[CCSD(T)//PBE0-D3(BJ)] the gas-phase reaction BCl2(NH2) → BCl(NH2) + Cl (remark: not checked against measurements): BDE at 298 K = 498.5 kJ mol⁻¹
[ωB97M(2)//PBE0-D3(BJ)] gas-phase reaction Ir(C5Me5)(C2H4)2 → Ir(C2H4)2 + C5Me5 (remark: not checked against measurements; far from the other functionals): BDE at 298 K = 410.4 kJ mol⁻¹
[ωB97M(2)//PBE0-D3(BJ)] the gas-phase reaction GaH2Ph → GaH2 + Ph (remark: not checked against measurements): BDE at 298 K = 372.8 kJ mol⁻¹
[CCSD(T)//PBE0-D3(BJ)] gas-phase reaction SiH3(OiPr) → SiH3 + OiPr (remark: not checked against measurements): BDE at 298 K = 468.3 kJ mol⁻¹
[r2SCAN-D4//PBE0-D3(BJ)] the gas-phase reaction SiMe3(OtBu) → SiMe2(OtBu) + Me: BDE at 298 K = 356.5 kJ mol⁻¹
[PBE0-D3(BJ)] gas-phase reaction AlMe2Ph → AlMe2 + Ph (remark: not checked against measurements): BDE at 298 K = 375.2 kJ mol⁻¹, reaction entropy change at 298 K, 1 bar = 171 J/(mol K)
[CCSD(T)//PBE0-D3(BJ)] gas-phase reaction Sb(OH)3 → Sb(OH)2 + OH (remark: not checked against measurements): BDE at 298 K = 377.6 kJ mol⁻¹
[r2SCAN-D4//PBE0-D3(BJ)] gas-phase reaction InBr3(PMe3) → InBr3 + PMe3 (remark: this method missed its lab check): BDE at 298 K = 138.4 kJ mol⁻¹
[r2SCAN-D4//PBE0-D3(BJ)] gas-phase reaction TaCl5(AsH3) → TaCl5 + AsH3 (remark: not checked against measurements): BDE at 298 K = 39.3 kJ mol⁻¹
[ωB97M(2)//PBE0-D3(BJ)] gas-phase reaction La(iPr)3 → La(iPr)2 + iPr (remark: not checked against measurements): BDE at 298 K = 247.1 kJ mol⁻¹
[ωB97M-V//PBE0-D3(BJ) in PySCF] the gas-phase reaction BCpMe2 → BCpMe + Me (remark: not checked against measurements): BDE at 298 K = 398.9 kJ mol⁻¹
[ωB97M-V//PBE0-D3(BJ)] gas-phase reaction InEt → In + Et (remark: not checked against measurements; spin-orbit coupling is treated only roughly): BDE at 298 K = 188.6 kJ mol⁻¹, ΔrG (298 K, 1 bar) = 152 kJ mol⁻¹, ΔrG (500 K, 1 bar) = 127 kJ mol⁻¹, ΔrG (700 K, 1 bar) = 102 kJ mol⁻¹
[PBE0-D3(BJ)] gas-phase reaction AlF → Al + F (remark: not checked against measurements): BDE at 298 K = 650.6 kJ mol⁻¹, reaction entropy change at 298 K, 1 bar = 108 J/(mol K)
[CCSD(T)//PBE0-D3(BJ)] gas-phase reaction Fe(C4H6)(CO)3 → Fe(C4H6)(CO)2 + CO, C4H6: butadiene (remark: a ground state's spin is unsure; a large T1 diagnostic): BDE at 298 K = 202.8 kJ mol⁻¹
[r2SCAN-D4//PBE0-D3(BJ)] gas-phase reaction B(allyl)Me2 → BMe2 + allyl (remark: not checked against measurements): BDE at 298 K = 324.8 kJ mol⁻¹
[ωB97M-V//PBE0-D3(BJ)] gas-phase reaction GaMe3(AsH3) → GaMe3 + AsH3 (remark: this method missed its lab check): BDE at 298 K = 20.2 kJ mol⁻¹, ΔrG (298 K, 1 bar) = -20 kJ mol⁻¹, ΔrG (500 K, 1 bar) = -48 kJ mol⁻¹, ΔrG (700 K, 1 bar) = -76 kJ mol⁻¹